r²SCAN with spin–orbit coupling predicts that holes in MgZnSn₂As₄ (#82) (remark: The undoped crystal's own electrons and holes change the coefficient by 10 μV/K or more up to 10¹⁹ per cm³ at 900 K, and the second set's often at heavier doping and lower temperature too. Those values hang on the gap, and on giving electrons and holes the same relaxation time. r2SCAN usually makes a gap too narrow. HSE06 gives these bands a gap of 0.93 eV) has an absolute Seebeck coefficient S(T = 300 K) at doping level N = 1e+18 cm⁻³ of 456 μV/K, an absolute Seebeck coefficient S(T = 300 K) at doping level N = 1e+19 cm⁻³ of 266 μV/K, an absolute Seebeck coefficient S(T = 300 K) at doping level N = 1e+20 cm⁻³ of 113 μV/K and an absolute Seebeck coefficient S(T = 300 K) at doping level N = 1e+21 cm⁻³ of 44 μV/K. HSE06 with spin–orbit coupling gives holes in Ba3SrNb2O9 (P63/mmc) an absolute Seebeck coefficient S(T = 300 K) at doping level N = 1e+18 cm⁻³ of 642 μV/K, an absolute Seebeck coefficient S(T = 300 K) at doping level N = 1e+19 cm⁻³ of 444 μV/K, an absolute Seebeck coefficient S(T = 300 K) at doping level N = 1e+20 cm⁻³ of 247 μV/K and an absolute Seebeck coefficient S(T = 300 K) at doping level N = 1e+21 cm⁻³ of 72 μV/K. r²SCAN with spin–orbit coupling predicts that electrons in BaSr₂Te₃ (#164) has an absolute Seebeck coefficient S(T = 300 K) at doping level N = 1e+18 cm⁻³ of -486 μV/K, an absolute Seebeck coefficient S(T = 300 K) at doping level N = 1e+19 cm⁻³ of -291 μV/K, an absolute Seebeck coefficient S(T = 300 K) at doping level N = 1e+20 cm⁻³ of -118 μV/K and an absolute Seebeck coefficient S(T = 300 K) at doping level N = 1e+21 cm⁻³ of -28 μV/K. r²SCAN with spin–orbit coupling predicts that holes in Zn₄B₆O₁₂Te (#217) has an absolute Seebeck coefficient S(T = 300 K) at doping level N = 1e+18 cm⁻³ of 771 μV/K, an absolute Seebeck coefficient S(T = 300 K) at doping level N = 1e+19 cm⁻³ of 573 μV/K, an absolute Seebeck coefficient S(T = 300 K) at doping level N = 1e+20 cm⁻³ of 376 μV/K and an absolute Seebeck coefficient S(T = 300 K) at doping level N = 1e+21 cm⁻³ of 184 μV/K. r²SCAN with spin–orbit coupling gives electrons in C₁₈H₆Mg₃O₁₂ (#148) an absolute Seebeck coefficient S(T = 300 K) at doping level N = 1e+18 cm⁻³ of -745 μV/K, an absolute Seebeck coefficient S(T = 300 K) at doping level N = 1e+19 cm⁻³ of -547 μV/K, an absolute Seebeck coefficient S(T = 300 K) at doping level N = 1e+20 cm⁻³ of -348 μV/K and an absolute Seebeck coefficient S(T = 300 K) at doping level N = 1e+21 cm⁻³ of -142 μV/K. r²SCAN with spin–orbit coupling gives holes in BaSbO2Cl (Cmcm) an absolute Seebeck coefficient S(T = 300 K) at doping level N = 1e+18 cm⁻³ of 682 μV/K, an absolute Seebeck coefficient S(T = 300 K) at doping level N = 1e+19 cm⁻³ of 483 μV/K, an absolute Seebeck coefficient S(T = 300 K) at doping level N = 1e+20 cm⁻³ of 285 μV/K and an absolute Seebeck coefficient S(T = 300 K) at doping level N = 1e+21 cm⁻³ of 93 μV/K. HSE06 with spin–orbit coupling gives electrons in pyrochlore In₂Si₂O₇ an absolute Seebeck coefficient S(T = 300 K) at doping level N = 1e+18 cm⁻³ of -345 μV/K, an absolute Seebeck coefficient S(T = 300 K) at doping level N = 1e+19 cm⁻³ of -161 μV/K and an absolute Seebeck coefficient S(T = 300 K) at doping level N = 1e+20 cm⁻³ of -45 μV/K. HSE06 with spin–orbit coupling predicts that holes in BaAl₂Sb₂O₇ (#155) has an absolute Seebeck coefficient S(T = 300 K) at doping level N = 1e+18 cm⁻³ of 588 μV/K, an absolute Seebeck coefficient S(T = 300 K) at doping level N = 1e+19 cm⁻³ of 391 μV/K, an absolute Seebeck coefficient S(T = 300 K) at doping level N = 1e+20 cm⁻³ of 204 μV/K and an absolute Seebeck coefficient S(T = 300 K) at doping level N = 1e+21 cm⁻³ of 73 μV/K.